[HSE] C on Ga's site with added H near the interface of Al2O3 on GaN(0001), 1.3 Å into the GaN from interface 1, the Ga face, (0001), of GaN against Al2O3 (remark: one site in one model; the passivant doesn't stay bonded at the defect; its depth differs with its charge; not checked against measurements): binding energy of H referenced to interstitial H (5.1 Å into GaN), Fermi energy at the VBM of GaN, positive = bound = 1.86 eV, dissociation energy to interstitial H 5.1 Å inside the GaN, Fermi level at the middle of the GaN band gap = 1.86 eV